* Al2Ga2S2SeTe, two-dimensional crystal: DFT-LDA (remark: doubtful) electron affinity 4.28 eV
* (100) cubic GeTe surface (Fm-3m, #225), 6.0 Å thick: PBEsol+SOC (remark: doubtful: the cells may differ in a second way, such as a distortion that only some of them made, so their differences needn't come from the stated change) electron affinity 3.49 eV; vs experimental value: GeTe (R3m): electron affinity = 4.2 eV (2e+20 carriers per cm³, from Al-Al2O3-GeTe junction, tunnelling)
* BN (P-6m2, #187), two-dimensional crystal, 1 ML: DFT (r2SCAN) electron affinity 0.80 eV; vs experimental value: BN (cubic, F-43m): electron affinity = -0.3 eV
* (110) PdPtS2 surface (Pmm2, #25), 15.1 Å thick: DFT (PBEsol) electron affinity 5.30 eV
* (100) tetragonal rutile O2Sn surface, 12.1 Å thick: HSE06@PBE electron affinity 6.30 eV; vs experimental value: O2Sn (P42/mnm): electron affinity = 4.8 eV
* (100) O2Si surface (P21, #4), 13.1 Å thick: RPBE electron affinity 4.68 eV; vs experimental value: O2Si (amorphous): electron affinity = 0.9 eV (300 K, approximate)
* S3SeTi2, two-dimensional crystal: hybrid DFT (HSE06) electron affinity 5.55 eV
* (11-20) AlGa2NP2 surface (P3m1, #156), 5.5 Å thick: PBE+D3(BJ) electron affinity 4.68 eV
* (11-20) wurtzite MgO surface, 6.6 Å thick: DFT (r2SCAN) electron affinity 2.16 eV; vs experimental value: MgO (rocksalt, Fm-3m): electron affinity = 0.85 eV (300 K)
* (100) BiNa2O4Sb surface (C2, #5), 14.7 Å thick: DFT (PBE) electron affinity 4.02 eV
* Br4PbSn (C2/m, #12), two-dimensional crystal, 1 ML: DFT-LDA electron affinity 4.62 eV
* 3R-WS2 (R3m), sheet, 1 layer: DFT-LDA electron affinity 4.03 eV
* (110) zircon-type BNbO4 surface, 4.4 Å thick: DFT (PBE) electron affinity 5.34 eV
* 2H-S2Sn, two-dimensional crystal, 1 ML: DFT-LDA electron affinity 5.58 eV; vs experimental value: S2Sn (P-3m1): electron affinity = 4.16 eV (single crystal, 300 K, slight surface contamination, possible band bending, XPS and IPES)
* (110) SSeSn surface (Imma, #74), 13.3 Å thick: DFT (r2SCAN) electron affinity 5.28 eV
* (001) α-NaO3V surface, 11.1 Å thick: DFT (PBE) electron affinity 3.61 eV